compound	case	functional	remark	IR band intensity per simulation cell (electric field along the surface normal) [km/mol]
Si(001)-(2×1):H surface (termination intact outside the sites involved)	band of the Ge-H stretch of GeH2 bonded to two Si (the higher in wavenumber of 2 such; one mode per cell) at the reacting site before the step Cl* + H* → HCl(g) (with one atom from each of two neighbouring top atoms that aren't dimerised (GeH-Cl and GeH-H); each site atom also has an outer H), A_cell = 2.4 nm²	rev-vdW-DF2	not checked against measurements	1.5
hydroxylated (101) face of α-cristobalite SiO2 with 4.9 OH nm⁻² present as single silanols	band of the symmetric C-H stretch of CH2 bonded to C and Si (one mode per cell) at the reacting site after the step O-H* + Si(nPr)Cl3 → O-Si(nPr)Cl2* + HCl, A_cell = 1.6 nm²	GGA-PBEsol	not checked against measurements; the product may have lower forms	0.1